Calculations on Pt3SnO8 (P21/c) (temperature: 900, bands: hse06, carriers: electrons, doping: 19) with perturbation theory (r2SCAN) yield an electronic permittivity, as AMSET was given it of 9.3.
With r2SCAN meta-GGA, we obtain for a (010) slab of Ga₃N₆Na (Pmn2₁) a surface energy of 0.15 J/m².
With r2SCAN meta-GGA, we obtain for the (101) surface of Cu4AlS5 (I-4) a surface energy of 0.64 J/m².
With r2SCAN meta-GGA, we obtain for a (011̄2) slab of cadmium(II) sulfide (R3m) a surface energy of 0.59 J/m².
With HSE06 hybrid DFT, we obtain for CaTaSbO6 (P2/c) a volume of 13.4 Å³ per atom.
Calculations on Pb2MnTiO6 (I4mm) with r2SCAN+U yield a net moment of 0.00 μB per atom.
Calculations on C₉Fe₅Lu₉ (P2₁/m) with r2SCAN meta-GGA yield a bulk modulus of 123 GPa.
Calculations on Ti4N3 (R-3m) with G₀W₀@r2SCAN yield a lifetime of electrons at 2 eV by G0W0 of 4.2 fs, an inelastic mean free path of electrons at 2 eV by G0W0 of 0.9 nm, an inelastic mean free path of electrons at 5 eV by G0W0 of 0.3 nm, a lifetime of holes at 2 eV by G0W0 of 2.6 fs and an inelastic mean free path of holes at 2 eV by G0W0 of 0.7 nm.